Simulation summary

CdZn2Se3 in Cc, (010) surface, 12.3 Å film by HISS -> electron affinity 3.75 eV
PtCoBa2O6 in I4/mmm by DFT-PBEsol (remark: not the ground state) -> density of states N(E) averaged over approximately E_F ± 0.4 eV 0.621 states/eV per atom, spin polarisation near the Fermi level -66.34 %, largest on-site spin moment 2.770 μ_B
CaLi2I4 in C2/m by SevenNet-0 (machine-learned potential) -> average volume per atom 38.0 Å³ per atom
Mg2Hf2Pt3 in R-3m, (10-11) surface, 3.9 Å film by DFT (r2SCAN) -> calculated E_g 0.00 eV
Ga3AuLa3Ge2 in P-62m, (10-10) facet, 12.6 Å film by HISS -> density of states N(E) averaged over approximately E_F ± 0.2 eV 0.300 states/eV per atom
MgTiIrRh in F-43m, Pt substituting for Rh, 1 in 8 by DFT-PBEsol -> density of states N(E) averaged over approximately E_F ± 0.4 eV 0.413 states/eV per atom
strontium phosphide in P-3m1 by DFT (r2SCAN) -> calculated E_g 0.86 eV
NiCo3 in Pm-3m, (111) facet, 10.0 Å film by DFT (r2SCAN) -> γ_surf 2.31 J m⁻²
Au6PdMg in I4/mmm by DFT-PBEsol -> lowest optical phonon frequency at Γ (imaginary shown as negative) 54.53 cm-1
InIrO4 in I4_1md, (110) facet, 9.3 Å film by TM (remark: doubtful: it includes the strain energy of another functional's geometry) -> γ_surf 1.35 J m⁻²
AlInCo2Ir2Hf2 in P-4m2, zinc substitutional on cobalt, 1 in 8 by DFT (r2SCAN) -> cell length a 4.448 Å, unit-cell parameter c 6.337 Å, ⟨d⟩ from the doped site to its 14 NNs 2.931 Å, ΔV/V (per-atom volumes) 0.789 %
NbVO4 in C2/c by TASK (remark: doubtful) -> calculated largest gap near E_F 1.941 eV